Calculated properties

At the DD-PBE0 on HSE06 geometries level, Ga-site Be next to a F interstitial defect in GaN (gallium nitride) (charge -1, spin 1/2, about Cs symmetry, nucleus: Be with 1 F at 1.54 Å and 3 N at 1.80 to 1.82 Å, part of the defect, 3.12 Å from the atom with the most spin) shows an A_iso(⁹Be) of 0.66 MHz, an axial hyperfine constant (A∥ − a_iso)/2 of the ⁹Be nucleus of -0.49 MHz, a ⁹Be quadrupole coupling constant of 0.82 MHz and a net unpaired spin inside the atomic Voronoi polyhedron of 0.000 electrons.
At the rev-vdW-DF2 level, CH2CH2I adsorbed on the MeCp-precovered Ru(0001) surface (1.9 MeCp/nm²) (slab cell with a surface area of 1.59 nm²) (remark: an adsorbed state may be short-lived) shows a shortest adsorbate-to-substrate C–Ru bond distance of 2.18 angstrom, a shortest adsorbate-to-substrate I–Ru bond distance of 2.65 angstrom, a longest intra-adsorbate C-H bond length of 1.11 angstrom, a C-C bond length of the adsorbed species of 1.49 angstrom and an intra-adsorbate C–I bond length of 2.28 angstrom.